Simulation summary

## Mg₂Cd₂S₃Se (Cm)
DFT-r2SCAN results
ΔEf: -1.2 eV/atom

## Nb₃Ir₅ (Amm2)
DFT (LDA) results
remark: doubtful: it includes the strain energy of another functional's geometry
ΔEf: -0.5 eV/atom

## W5Mo3 (R32)
DFT-PBEsol results
ΔEf: 0.1 eV/atom

## FePb₂ (I4/mcm)
DFT-PBEsol results
ΔEf: 0.3 eV/atom

## Ge2SSe (P21/c), sheet, 1 layer
DFT (LDA) results
remark: doubtful: it includes the strain energy of another functional's geometry
ΔEf: -0.2 eV/atom

## In₃GaTeSe₃ (Pm)
MACE-MPA-0+D3(BJ) (machine-learned potential) results
ΔEf: -0.4 eV/atom

## Ca₂Ni₂GaC (Immm)
DFT-PBEsol results
ΔEf: -0.3 eV/atom

## Sc₆IrRh₃Cu₂ (Cm)
SevenNet-0 (machine-learned potential) results
ΔEf: -0.8 eV/atom

## Cs₃Ag₃As₂ (R-3m)
DFT-HSE06 results
ΔEf: -0.4 eV/atom

## AlSb (P4₂/mnm)
DFT-PBEsol results
ΔEf: 0.0 eV/atom
observed: AlSb (zincblende, F-43m): formation enthalpy -50.4 kJ/mol (298.15 K)

## Al₄Ga₄SeSTe₁₀ (P1)
DFT-PBEsol results
ΔEf: -0.4 eV/atom

## Mg₂Zn₂SSeTe₂ (P-4)
DFT-PBEsol results
ΔEf: -0.8 eV/atom